DFT results

1. TiPt8 (I4/mmm): r²SCAN volumetric mass density 19.59 g/cc, energy above the convex hull of competing phases -38 meV per atom, cohesive energy per atom 6.06 eV per atom, N(E_F) 0.97 per eV per atom
2. Sr2NdMn3O9 (#15): r²SCAN cell volume per atom 11.2 A^3/atom